| Crystal | Space group | Method | Result |
|---|---|---|---|
| SrAs2P | C2/m | DFT-r2SCAN | total solar absorptance of an opaque surface 64 %; visible light transmission (VLT) through a 10 nm film 39 %; energy width ΔE of the hyperbolic window 0.00 eV; absorptive part ε2 of the interband dielectric function averaged from 800 to 2500 nm 2.5 |
| Mg3Sn7 | C2/m | DFT-r2SCAN | volume 25.1 A^3/atom |
| Cs4Mg3H10 | Cmce | DFT-r2SCAN | modulus of rigidity 14.6 GPa; Young modulus 35.4 GPa; ν 0.21; D_calc 3.24 g/cm3; bulk modulus (K) 20.6 GPa; elastic anisotropy index Aᵁ 0.10 |
| PmMnOSe2 | P4/nmm | DFT-r2SCAN | E_form -2.00 eV atom⁻¹ |